Crystal & Symmetry & Method & ρ$_{calc}$ [g/cm³] & Decomposition energy ΔE$_d$ (compound minus competing phases) [meV per atom] & Cohesive energy (E$_{coh}$) [eV per atom] & Total density of states (TDOS) at E$_F$ [per eV per atom] \\
\hline
ZrPd$_2$Al$_5$ & I4/mmm, no. 139 & r²SCAN & 5.78 & -5 & 4.72 & 0.18 \\